Simulation summary

PBE+D3(BJ) run on ZnSn3O4 (I4mm), -2% uniaxial strain along [001] finished: ε(0) = 17.1
r²SCAN+D4 run on RbAsF6 (R-3) finished: ε(0) = 4.4
LDA run on MgZnO2 (R3m) finished: ε(0) = 7.2
PBEsol run on Mg2SSe (P-4m2), -0.5% uniaxial strain along [110] finished: ε(0) = 7.0
r2SCAN run on HfZrTi2O8 (Cm), -2% uniaxial strain along [010] finished: ε(0) = 18.2
PBEsol run on fluorite-type MgF2 finished: ε(0) = 9.9 [measured: MgF2 (phase not stated): static permittivity = 5.5 (radar frequency)]
PBEsol run on zinc-blende CdS (remark: doubtful) finished: ε(0) = 10.1 [measured: CdS (wurtzite, P63mc): static permittivity = 8.7 (298 K, clamped)]
PBEsol run on SrCd2F6 (P-3m1) finished: ε(0) = 8.9
PBEsol run on Hf3ZrO8 (P-42m) (remark: doubtful: two programs disagree under PBEsol) finished: ε(0) = 60.8
PBE run on ZrGeO4 (Cmmm) finished: ε(0) = 26.8
PBE run on MgCdS2 (R-3m), -1.6% uniaxial strain along [11-20] finished: ε(0) = 24.3
PBEsol run on Mg2CdZnO4 (P4mm) finished: ε(0) = 24.2